compound & symmetry & system & functional & remark & result & experimental value \\
\hline
PbSiGe$_{2}$ & P$\bar{4}$m2 & substitutional gallium on the silicon site ($\mathrm{Ga_{Si}}$), dopant: Ga, 25% & PBEsol & - & cell length a 4.160 angstrom; unit-cell parameter c 6.037 angstrom; average nearest-neighbor distance at the 4-coordinate dopant site 2.466 angstrom; relative change in mean atomic volume 0.898 % & - \\
Cd$_{4}$HgS$_{5}$ & R3m & (11$\bar{2}$0)-oriented surface, 8.3 Å thick & r2SCAN & - & calculated electronic band gap 1.79 eV & - \\
PdAg3 & P-6m2 & (11-20) surface, 4.2 Å film & PBE & - & WF 4.22 eV & - \\
Ga$_{2}$Al$_{3}$Sb$_{5}$ & Imm2 & (1 0 0)-oriented surface, 4.4 Å thick & HSE06 & - & valence band maximum below the vacuum level 5.48 eV & - \\
Ti$_{2}$AlC MAX phase & P6$_{3}$/mmc & neutral antisite aluminum on the titanium sublattice ($\mathrm{Al_{Ti}}$), 32-site supercell, all Δμ = 0 relative to the elemental phases & PBE & - & formation energy 1.81 eV & - \\
tetragonal CsO2 & I4/mmm & (100) surface, 6.7 Å film & r2SCAN & - & density of states N(E) averaged over approximately E$_{F}$ ± 0.2 eV 2.341 states/eV per atom & - \\
wurtzite LiI & - & - & TPSS & doubtful: it includes the strain energy of another functional's geometry & ΔH$_{f}$ -1.36 eV per atom & LiI (cubic, Fm-3m): formation enthalpy -270.3 kJ/mol, or -1.401 eV/atom (298 K) \\
Sn$_{2}$SiGe$_{3}$ & Cm & (0 1 0)-oriented surface, slab thickness 4.3 Å, H-passivated & PBEsol & - & E$_{vac}$ − E$_{CBM}$ 3.31 eV & - \\
TaWO$_{4}$ & Cmmm & (0 1 0)-oriented surface, 14.2 Å thick & PBE & - & WF 4.87 eV & - \\
galena (PbS) & - & (1 1 0)-oriented surface, 4.2 Å thick & PBEsol & - & calculated electronic band gap 1.67 eV & bulk PbS (NaCl type, Fm-3m): band gap 0.42 eV \\
marcasite LiO$_{2}$ & - & substitutional nitrogen on the oxygen site ($\mathrm{N_{O}}$), substituted fraction x = 1/16 & PBE & - & cell length a 3.939 angstrom; b-axis lattice constant 5.385 angstrom; unit-cell parameter c 2.834 angstrom; average distance from the dopant atom to the nearest neighboring atom 1.211 angstrom; relative change in mean atomic volume 12.31 % & - \\
Mg6SeSTe4 & C2/m, #12 & neutral V_Mg (site 1 of 2), 36 atoms per supercell, pure elements as reference & PET-OMAD-S (machine-learned potential) & - & formation energy 2.69 eV & - \\
CoNiB$_{2}$ & Pmc2$_{1}$ & (0 1 0)-oriented surface, 7.8 Å thick & PBE & - & surface formation energy 2.28 J/m² & - \\
MoSiC2 & P-4m2 & Sb substituting for Mo, 1 in 8 & PBEsol & - & substitution energy E$_{sub}$ 0.82 eV & - \\
GaAlSb$_{2}$ & R3m & (11$\bar{2}$0)-oriented surface, 4.3 Å thick & LDA & - & surface formation energy 0.58 J/m² & - \\
ordered SnTe$_{0.25}$S$_{0.25}$Se$_{0.5}$ & - & sheet & LDA & - & calculated electronic band gap 0.38 eV & - \\
rutile TiO$_{2}$ & - & (1 1 0)-oriented surface, 6.5 Å thick & Buckingham (force field) & - & surface formation energy 1.72 J/m² & TiO2 (rutile, P42/mnm): mean surface energy 2.2 J/m² (surface enthalpy) \\
Sn2S2SeTe & P1 & neutral Se-on-Sn antisite (site 3 of 4), 24-atom cell & rVV10 & - & density of states N(E) averaged over approximately E$_{F}$ ± 0.4 eV 0.257 states/eV per atom & - \\
K$_{2}$BiSbO$_{6}$ & R3 & - & PBE & - & bulk modulus B$_{0}$ 57 GPa & - \\
NiAsP & Pca2$_{1}$ & neutral nickel monovacancy ($\mathrm{V_{Ni}}$), periodic cell with 24 atoms & PBEsol & - & density of states N(E) averaged over approximately E$_{F}$ ± 0.4 eV 0.359 states/eV per atom & - \\
Pt$_{4}$S$_{4}$TeSe$_{3}$ & - & 2D sheet & LDA & doubtful & E$_{vac}$ − E$_{CBM}$ 5.20 eV & - \\
beta-NaFeO2-type MgSiN$_{2}$ & - & (0 1 0)-oriented surface, 16.2 Å thick & HSE06@PBE & - & E$_{vac}$ − E$_{CBM}$ 2.14 eV & - \\
SiO$_{2}$ & P2$_{1}$ & - & LDA & - & calculated electronic band gap 5.51 eV & SiO2 (phase not stated): band gap 8.6 eV (bulk) \\
PbSbAsO$_{6}$ & P312 & - & r2SCAN & doubtful: it includes the strain energy of another functional's geometry & ΔH$_{f}$ -1.45 eV per atom & - \\